Task: estimate the r2SCAN on r2SCAN+rVV10 geometries result for a surface Ni atom (bonded to 6 Al and 3 Ni, and to S of the adsorbate; 0.2 Å below the adsorbate-free surface's top heavy atom) beside reacted SOCl2 (split into OS (on Al and Ni) and 2 × Cl (on Al and Ni)) on clean (110) surface of NiAl (adsorbed at an areal density of 1.08/nm²) (remark: other products may be lower).
Answer: ground-state Bader charge of Ni -1.42 e and Bader charge of Ni with the core hole (hole charge included) -0.75 e

Q: What does DFT (r2SCAN) give for nickel diffusing by the vacancy mechanism in titanium disilicide (Fddd, no. 70) (on the Si sublattice, in a pair with one Si vacancy, cell setting with a < b < c)?
A: The QTAIM (Bader) net atomic charge of Ni at the saddle point is -0.68 e, the local magnetic moment on Ni in the transition state is 0.0 Bohr magnetons, the V_rel (saddle point) is 0.9 Å^3, the closest Ni-Si contact in the saddle-point configuration is 2.47 Å and the closest Ni-Ti contact in the saddle-point configuration is 2.51 Å.

Task: estimate the DFT (r2SCAN) result for nickel diffusing by the vacancy mechanism in tantalum metal (Im-3m, no. 229) (replacing tantalum, with a tantalum-site vacancy as its partner).
Answer: Bader charge of Ni in the lowest-energy configuration -1.05 e, magnetic moment of Ni in the lowest-energy state 0.0 Bohr magnetons, ground-state relaxation volume -15.4 Å^3 and shortest Ni-Ta distance in the lowest-energy state 2.80 Å

Q: What does r2SCAN+rVV10 give for a lone Ni atom on unsupported monolayer 1H-MoS2 with one S vacancy on the upper face, under 2% in-plane biaxial tension (in its adsorbed configuration, reached from the upper face)?
A: The Bader charge on the Ni atom is -0.01 e, the Hirshfeld moment on Ni is 0.00 Bohr magnetons, the total magnetization is 0 Bohr magnetons and the d_min(Ni–Mo) is 2.49 Å.

Q: What does r2SCAN on r2SCAN+rVV10 geometries give for a surface Ni atom (bonded to 3 Si, and to O of the adsorbate; level with the adsorbate-free surface's top heavy atom; one of 2 alike) beside reacted O3 (split into O (on Si) and 2 × O (on Ni and Si)) on bare (010) surface of NiSi (space group Pnma, b < a and b < c) (adsorbed at an areal density of 0.89/nm²) (remark: the thin slab distorts; the surface is metastable, as it has a lower form; other products may be lower)?
A: The ground-state Bader charge of Ni is -0.28 e, the Bader charge of Ni with the core hole (hole charge included) is 0.09 e and the CLS_max − CLS_min for Ni 2p3/2 over like atoms (initial state) is 0.06 eV.

Task: estimate the r2SCAN+rVV10 result for Ni/1T-ZrS2 monolayer with one upper-face S monovacancy (one Ni atom, no substrate) (in its adsorbed configuration, reached from the upper face).
Answer: Bader charge on the Ni atom -0.22 e, Hirshfeld moment on Ni 0.00 Bohr magnetons, total magnetization 0 Bohr magnetons, d_min(Ni–S) 2.17 Å and d_min(Ni–Zr) 2.66 Å

Q: What does r2SCAN+rVV10 give for an isolated Ni atom on suspended graphene with a 555-777 reconstructed double vacancy (in its adsorbed configuration)?
A: The Bader charge on the Ni atom is 0.56 e, the Hirshfeld moment on Ni is 0.64 Bohr magnetons, the total magnetization is 0.99 Bohr magnetons and the d_min(Ni–C) is 1.89 Å.

Task: estimate the DFT (r2SCAN) result for nickel on the tungsten site (Ni_W) in tungsten disilicide (I4/mmm, no. 139).
Answer: Bader charge on Ni -0.12 e, atomic magnetic moment of nickel 0.0 Bohr magnetons, defect relaxation volume -2.0 Å^3, d_min(Ni-Si) 2.52 Å and d_min(Ni-W) 3.16 Å

Task: estimate the DFT (r2SCAN) result for an extra Ni atom in amorphous CaMgSi2O6 (charge +1, mean over cells' lowest sites) (remark: a learned potential made the glass).
Answer: Bader charge on the Ni atom 0.72 e and total magnetization 1 Bohr magnetons

Task: estimate the DFT (r2SCAN) result for nickel diffusing by the vacancy mechanism in molybdenum (Im-3m, no. 229) (replacing molybdenum, with a molybdenum-site vacancy as its partner).
Answer: QTAIM (Bader) net atomic charge of Ni at the saddle point -0.53 e, local magnetic moment on Ni in the transition state 0.0 Bohr magnetons, V_rel (saddle point) -10.8 Å^3 and closest Ni-Mo contact in the saddle-point configuration 2.61 Å

Q: What does DFT (r2SCAN) give for nickel diffusing by the vacancy mechanism in hafnium mononitride (Fm-3m, no. 225) (replacing nitrogen, with a nitrogen-site vacancy as its partner)?
A: The QTAIM (Bader) net atomic charge of Ni at the saddle point is -1.02 e, the local magnetic moment on Ni in the transition state is 0.0 Bohr magnetons, the V_rel (saddle point) is 12.3 Å^3, the closest Ni-Hf contact in the saddle-point configuration is 2.16 Å and the closest Ni-N contact in the saddle-point configuration is 2.28 Å.

Q: What does DFT (r2SCAN) give for Ni on B's site in TiB2 (P6/mmm)?
A: The Bader charge on Ni is -0.99 e, the atomic magnetic moment of nickel is 0.0 Bohr magnetons, the defect relaxation volume is 8.7 Å^3, the d_min(Ni-B) is 1.87 Å and the d_min(Ni-Ti) is 2.42 Å.